Simulation summary

Hf2CSe (P63/mmc), (0001)-plane biaxial strain: +2.4% by DFT-LDA → calculated band-gap energy 0.00 eV
Nb3Mo2Ru (Cmmm) by HSE06 hybrid DFT → calculated band-gap energy 0.00 eV
RuCo2NiRh2Al6 (Pmm2) by HSE06 hybrid DFT → calculated band-gap energy 0.00 eV
Ni2W2Si3Ge (P4mm), sheared by +1.5% between the [100] and [001] axes by HSE06 hybrid DFT → calculated band-gap energy 0.00 eV
LiZnCdGaSe4 (I-4) by HSE06 hybrid DFT → calculated band-gap energy 2.52 eV
Fe4Ir2GaSn (P-4m2), constrained to the Fe4Ir2GaGe lattice by MVS → calculated band-gap energy 0.00 eV
NpNi2 (R-3m), +1.5% [0001] uniaxial strain, lateral dimensions fixed by r2SCAN meta-GGA → calculated band-gap energy 0.00 eV
Ge8SiC7 (P3m1), under 0.5 GPa pressure by LAK → calculated band-gap energy 0.00 eV